Calculated properties

crystal  space group  system  theory  remark  result  observed
BaY<sub>2</sub>Si<sub>6</sub>  R-3m, No. 166  -  LDA  doubtful  D(E) averaged from about 0.2 eV below to about 0.2 eV above E<sub>F</sub> 0.521 states/eV per atom  -
B1 BaO  -  under 4 GPa pressure  GGA-PBEsol  -  mean electronic dielectric constant ε<sub>∞</sub> 4.323; mean long-wavelength refractive index 2.079; birefringence (n<sub>e</sub> − n<sub>o</sub>) 0.000  BaO (Fm-3m) at ambient pressure: electronic permittivity 4 (298 K), refractive index 1.98 (at 589.3 nm, 293 K)
CoCuPd<sub>8</sub>  Cmmm, No. 65  under 6 GPa pressure  EAM (force field)  without LO-TO splitting  highest phonon wavenumber at q = 0 (without LO–TO splitting) 249 cm^-1  -
CaAuP  Amm2, No. 38  -  AM05  -  D(E) averaged from about 0.4 eV below to about 0.4 eV above E<sub>F</sub> 0.250 states/eV per atom  -
ordered CdS<sub>0.25</sub>Se<sub>0.25</sub>Te<sub>0.5</sub>  Cm, No. 8  -  vdW-DF3-opt2  -  ΔH<sub>f</sub> -0.47 eV/atom  -
CaAl<sub>2</sub>O<sub>4</sub>  P2<sub>1</sub>/m, No. 11  -  DD-r2SCANH  -  calculated band gap 8.70 eV  -
In<sub>3</sub>Te<sub>4</sub>  R-3m, No. 166  (0001)-plane biaxial strain: +0.5%  HSE06+D3(BJ)  -  D(E) averaged from about 0.2 eV below to about 0.2 eV above E<sub>F</sub> 0.175 states/eV per atom; E<sub>strained</sub> − E<sub>unstrained</sub> 0.402 meV/atom; mean biaxial stress (tension positive) 0.454 GPa  -
TiNbPtAl<sub>5</sub>  Pmm2, No. 25  -  PET-OMat-S (machine-learned potential)  -  G<sub>H</sub> 73.42 GPa; Young's modulus E in the Hill approximation 184.1 GPa; ν (Hill average) 0.254; longitudinal acoustic velocity (polycrystalline average) 6.015 km s⁻¹; transverse sound velocity v<sub>t</sub> of the polycrystalline aggregate 3.454 km s⁻¹; Θ<sub>D</sub> (elastic) 454.4 K  -
Ta<sub>2</sub>NiPdAl<sub>2</sub>  C2/m, No. 12  -  GGA-PBEsol  without LO-TO splitting  highest phonon wavenumber at q = 0 (without LO–TO splitting) 512 cm^-1  -
CsAcSe<sub>2</sub>  P6<sub>3</sub>/mmc, No. 194  (11-20)-plane biaxial strain: -0.8%  r²SCAN  -  cell parameter a 4.600 Å; unit-cell parameter c 16.71 Å; mass density 5.579 g/cm^3; mean nearest-neighbour distance 3.264 Å; distance from cesium to the closest atom in its first coordination shell 3.664 Å; distance from Cs to its farthest first-shell neighbor 3.671 Å  -
Y2ScGaN  P4/mmm  -  PET-MAD-S 1.6 (machine-learned potential)  -  ΔH<sub>f</sub> -1.20 eV/atom  -
Ag2PdSn  P4/mmm  -  GGA-PBEsol  -  atomic volume 17.2 Å3/atom  -